Computed values

## (0001) face of ruthenium with 25% of its hcp hollows filled by oxygen in a 2×2 superstructure, Ru atom (bonded to 7 C, and to 3 Ru of the surface) of intact adsorbed tricarbonyl(2,3-dimethylbutadiene)ruthenium, surface coverage 0.99 nm⁻²
r²SCAN ΔSCF on r²SCAN+rVV10 geometries results
remark: its lab check passed, but had no case like this; at best metastable, as a reacted form is lower; less sure for a transition metal in a compound
EB(Ru 3d5/2) (EF = 0, calibrated to one experimental line): 280.73 eV
Ru 3d5/2 chemical shift referenced to the substrate's own Ru 3d5/2 line: 0.73 eV
initial-state Ru 3d5/2 chemical shift referenced to the substrate signal: 0.22 eV
Ru 3d5/2 final-state shift vs. the substrate line: 0.51 eV

## entrance-channel complex of the gas-phase Ru(CH2CHCHCH2)(CO)2 + SiH2Cl2 → RuH(CH2CHCHCH2)(SiHCl2)(CO)2 oxidative addition, 2S+1 = 1
PBE0-D3(BJ)//ωB97X-D3(BJ) results
remark: not checked against measurements
relative enthalpy ΔH at 298 K (isolated reactants taken as zero): -53.9 kJ mol⁻¹